DFT results

[HSE06 ΔSCF on r2SCAN geometries] a-InGaZnO4 cooled at a rate of 270 × 10¹² K/s, Ga atom (neighbours O at 1.78, 1.80 and 1.80 Å; nearest metal Ga at 3.17 Å; 2.43 Å from the defect) at an O vacancy (charge +2; the missing O was bonded to 1 In, 1 Ga and 2 Zn; nearest metals In at 2.2 Å, Ga at 2.4 Å, Zn at 2.4 Å, Zn at 2.5 Å and In at 3.6 Å) (remark: not checked against measurements; a learned potential made the glass; without the cell's charged background, about 0.2 eV higher per unit of positive charge): core-level Ga 2p binding-energy shift (relative to its element's mean in the defect-free film) = 1.55 eV